Calculated properties

r2SCAN gives Ag3SbO4 (No. 218) a volume of 15.4 Å³/atom.

r2SCAN predicts that CaGa2B2O7 (Cmcm) has an electronic permittivity by r2SCAN of 3.05.

r²SCAN+U+rVV10 predicts that Ni7SnO16 (P-3m1) has a computed band gap of 1.36 eV.

r2SCAN predicts that Th5CSb3 (P63/mcm) has an energy of formation of -0.91 eV/atom.

rev-vdW-DF2 gives SrSnO2 (Pmmn) a volume of 20.9 Å³/atom.

the study of doping limits (r²SCAN, against HSE06's band edges) gives MgScAlO4 (No. 160) a n-type doping limit below the conduction-band bottom of 1.39 eV and a p-type doping limit above the valence-band top of 2.50 eV.

r²SCAN+rVV10 gives ScAsTe (No. 129) a mean surface energy of the equilibrium shape of 0.55 J/m², a share of the equilibrium shape on its main form of face of 47 %, a flatness of the equilibrium shape of 2.05, an elongation of the equilibrium shape of 1, a sphericity of the equilibrium shape of 0.834 and a formation energy of a 5 nm particle of -1.007 eV per atom.

r2SCAN gives NdCo2Ge2 (No. 139) a shear modulus of 72 GPa and a Young's modulus of 178 GPa.

r2SCAN predicts that the (100) surface of MgCd2S3 (Cmc21) has a semilocal electron affinity of 4.27 eV and a semilocal ionisation energy of 6.67 eV.

r²SCAN+rVV10 gives MgCuIn (No. 216) a net moment of 0.00 μB/atom.

HSE06 predicts that Cu2BeSiS4 (No. 82) has a net moment of 0.00 μB/atom.

r2SCAN gives ScTi4N6 (No. 63) a density of 4.80 g/cm³, an energy above competing phases of 5 meV/atom, a cohesive energy of 6.52 eV/atom and a states at Fermi level of 0.15 per eV per atom.

DD-r²SCANH with spin-orbit coupling predicts that fluorite CeO2 has a computed band gap of 3.44 eV. Measurements on it find a band gap of 3.2 eV (approximate value).

B3LYP gives Ca3MnZr4(AsO4)8 (No. 121) (remark: the magnetic order is undecided) a net moment of 0.10 μB/atom.

r²SCAN+rVV10, with faces that a learned potential relaxed and DFT didn't predicts that Y5Al2Te2 (No. 64) has a formation energy of a 5 nm particle, from slabs that a learned potential relaxed and DFT didn't of -0.751 eV per atom.

HSE06 gives RbCu3S2 (No. 12) a computed band gap of 1.58 eV.

r2SCAN gives CuHg2AlTe4 (No. 31) a bulk modulus of 46 GPa.

r2SCAN predicts that Y4C5 (No. 10) has an energy of formation of -0.47 eV/atom.

PBEsol predicts that CaW15Rh48 (Fmm2) has a computed band gap of 0.00 eV.

PBEsol predicts that the (211) surface plane of CaB6 (No. 221) has a work function of 4.20 eV. In experiments on CaB6 (Pm-3m), the work function is 2.9 eV (thermionic).

r²SCAN+U predicts that NaFeTi3O8 (No. 8) has a shear modulus of 77 GPa and a Young's modulus of 204 GPa.

r2SCAN gives TbWO4Br (P-1) a density of 6.42 g/cm³ and an energy above competing phases of -14 meV/atom.

r²SCAN+U predicts that the (01-12) surface of CrVO3 (R3c) has an adsorption energy of CO on a metal or metalloid ion of -0.92 eV.

GW (G₀W₀@r²SCAN) predicts that Li2BaSnTe4 (No. 121) (start: r²SCAN) has a computed band gap of 1.61 eV.